crystal & symmetry & system & method & remark & result \\
\hline
Pd6Cu2Ge & P-62m & neutral O interstitial, 27-atom cell & vdW-DF2 & - & DOS near E$_{F}$ (about ±0.4 eV) 0.590 states/eV per atom \\
Ge1 N2 Si1 V4 & No. 187 & (11-20) facet, thickness t = 5.9 Å & DFT-HSE06 & doubtful: it includes the strain energy of another functional's geometry & surface energy γ 1.98 J m⁻² \\
As1 In1 & - & substitutional Sr on the In site, 1 in every 16 substituted & N12 & - & ΔE$_{sub}$ 0.40 eV \\
HfAuAl & F-43m & neutral Au vacancy, 48-atom cell, from the pure elements & DFT-r2SCAN & doubtful & formation energy 3.79 eV \\
HfZrAu2 & P4mm & neutral Au-on-Hf antisite, 32-atom cell, from the pure elements & PET-OMat-S (machine-learned potential) & - & formation energy 1.25 eV \\
Ca3La6BC2Sn3 & C2/m & - & DFT-r2SCAN & - & density ρ 5.335 g/cm3; mean nearest-neighbour distance 2.777 Å; lattice parameter a 12.63 Å; unit-cell edge length b 7.381 Å; lattice parameter c 8.980 Å; conventional-cell β 90.88 deg \\
Cs1 F6 Hg1 Na1 & No. 149 & (11-20) facet, thickness t = 5.9 Å & DFT-HSE06 & doubtful: this k-mesh is coarse for a metal & E$_{vac}$ − E$_{VBM}$ 8.19 eV \\
C2 Nb1 Si1 & No. 31 & neutral C monovacancy (next to 3 Nb and 1 Si), 32-atom supercell, referenced to the pure elements & DFT-PBEsol & - & formation energy 0.88 eV \\
WMnFeAl & F-43m & neutral Al vacancy, 32-atom cell & DFT-r2SCAN & - & DOS near E$_{F}$ (about ±0.4 eV) 0.411 states/eV per atom; DOS spin polarization near E$_{F}$ -54.51 %; total spin magnetic moment of the cell 3.028 μB; largest atomic spin magnetic moment 0.913 μB \\
Nb6PtAg & Pm-3 & Li substituting for Ag, 1 in 4 & DFT-HSE06 & - & ΔE$_{sub}$ 0.29 eV \\
C2 Ge1 V4 Zn1 & No. 187 & (11-20) facet, thickness t = 7.3 Å & DFT-PBEsol & - & surface energy γ 2.84 J m⁻² \\
Bi1 O3 Sc1 & No. 14 & (001) facet, thickness t = 15.0 Å & r2SCAN+rVV10 & - & E$_{vac}$ − E$_{VBM}$ 5.63 eV \\
Al1 Cr2 O6 Sc1 & No. 146 & - & rev-vdW-DF2+U & - & largest atomic spin magnetic moment 2.974 μB \\
alpha-SrUO$_{4}$ & - & (11-20) facet, thickness t = 5.8 Å & DFT-PBEsol & - & surface energy γ 0.95 J m⁻² \\
Cl12 Ni1 Sc7 & No. 148 & - & r2SCAN+rVV10 & - & largest atomic spin magnetic moment 0.531 μB \\
Al1 V3 & No. 65 & (010) facet, thickness t = 6.4 Å & PET-MAD-S 1.6 (machine-learned potential) & - & surface energy γ 2.19 J m⁻² \\